DFT results

Compound & Symmetry & Theory & Mean distance from Ru to its 12 nearest neighbours [Å] \\
\hline
Ru3PtZn & C2/c, No. 15 & r2SCAN & 2.695 \\
PtCo2Ru2Al5 & C2/m & r2SCAN & 2.638 \\